DFT results

monoclinic HfO2 in P21/c, Mg on Hf's site next to interstitial Cu, charge +2, spin 1/2, about C1 symmetry, nucleus: O with 3 Hf at 2.05 to 2.14 Å, 2.64 Å from the atom with the most spin
functional: hybrid DFT (HSE06)
net p spin on the atom (in its PAW sphere): 0.070 electrons